r²SCAN, against HSE06's band edges gives interstitial H in ν-DyBO3 in P-1 (remark: 4f levels left out) a donor CTL below the CB minimum of 3.30 eV, a depth ΔE of the deepest defect level from the closer of E<sub>c</sub> and E<sub>v</sub> of 3.30 eV, an acceptor level position above E<sub>v</sub> of 3.98 eV and a formation energy of H_i⁺ at the VBM relative to H<sub>2</sub> gas of -2.35 eV.

r2SCAN meta-GGA predicts that V<sub>Ba</sub><sup>×</sup> in Ba<sub>3</sub>P<sub>6</sub>O<sub>6</sub>N<sub>8</sub> in P-3 has a change in net spin moment caused by a single vacancy of 0.00 μ_B.

r²SCAN+rVV10 gives calcium orthogermanate (Ca<sub>2</sub>GeO<sub>4</sub>) in Pbam an effective mass of electrons of 0.42 m_0.

HSE06 hybrid DFT gives rhenium ditelluride (ReTe<sub>2</sub>) in P-1 a calculated minimum direct band gap of 1.26 eV and a calculated E<sub>g</sub>^SOC of 0.82 eV.

HSE06 hybrid DFT gives Rb<sub>3</sub>PdNb<sub>4</sub>(PO<sub>4</sub>)<sub>8</sub> in P1 a calculated energy band gap of 2.38 eV.

r2SCAN meta-GGA predicts that Ga<sub>2</sub>Al<sub>3</sub>O<sub>8</sub> in C2/m has an enthalpy of formation of -2.62 eV/atom.

r2SCAN meta-GGA predicts that Pb2MnReO6 in C2/m has an average volume per atom of 12.9 Å³ per atom.

r2SCAN meta-GGA predicts that the (0001) Sr<sub>2</sub>NiGa surface in R3m (spin polarisation off) has a surface energy per unit area of 0.30 J/m².

r²SCAN+rVV10 gives the (110) ZnBeSi<sub>2</sub>N<sub>4</sub> surface in Pc (remark: may be polar) a surface energy per unit area of 2.43 J/m².

r2SCAN meta-GGA gives the (150) Zr<sub>3</sub>SbN surface in Cmcm a work function of 3.47 eV.

r²SCAN+rVV10 gives InSb2Te4 in R-3m a bulk modulus B of 34 GPa.

the study of adsorption in HSE06 (starting from r²SCAN's structures) gives the (01-1) surface of triclinic FeVO4 in P-1 (slab: large) a DFT-HSE06 adsorption energy of atomic hydrogen of -1.18 eV.

r2SCAN meta-GGA gives CaTi4N6 in C2/m a magnetization M of 0.00 μB per atom.

r2SCAN meta-GGA gives the (101) V<sub>4</sub>MoMn surface in P4/mmm a surface energy per unit area of 2.69 J/m².

HSE06 hybrid DFT gives ordered Cd<sub>0.75</sub>Zn<sub>0.25</sub>Te in P-43m a calculated minimum direct band gap of 1.71 eV.

HSE06 with spin-orbit coupling predicts that Bi<sub>2</sub>In<sub>3</sub>S<sub>7</sub> in C2/m has a calculated energy band gap of 1.39 eV.

r2SCAN meta-GGA predicts that ordered CdTe<sub>0.75</sub>Se<sub>0.25</sub> in Pmm2 has a bulk modulus B of 43 GPa.

r²SCAN+rVV10 gives AuSiP in R3m an average volume per atom of 20.1 Å³ per atom.

HSE06 hybrid DFT predicts that barium tritelluride (BaTe<sub>3</sub>) in P-42<sub>1</sub>m has an enthalpy of formation of -1.03 eV/atom.

r2SCAN meta-GGA predicts that CeRhGe<sub>3</sub> in I4mm has an average volume per atom of 19.5 Å³ per atom.

G0W0@r²SCAN, before the exciton predicts that Rb<sub>2</sub>MoSe<sub>4</sub> in Pnma has a calculated fundamental gap from G0W0 without electron–hole interaction of 2.18 eV.

r2SCAN meta-GGA gives Zr4CoN2 in Cmcm a calculated energy band gap of 0.00 eV.

r²SCAN+rVV10 gives Ca<sub>2</sub>Ni<sub>3</sub>Rh in R-3m an elongation of the equilibrium crystal habit of 1.05, a flatness of the Wulff polyhedron of 1, a weighted surface energy of the Wulff shape of 1.58 J/m², an energy of formation of a 5 nm nanocrystal of -0.042 eV/atom and an equilibrium morphology sphericity of 0.97.

r²SCAN+U gives Dy<sub>2</sub>MnSbO<sub>7</sub> in Imma an average volume per atom of 12.1 Å³ per atom.